DFT results

Within rSCAN, BaTa2Se2S4 in Cm (P = 2 GPa) is found to have a calculated Eg (direct) of 1.280 eV.
Within DFT (LDA), HfSn4S7Se3 in P3m1 is found to have a calculated Eg (direct) of 1.138 eV.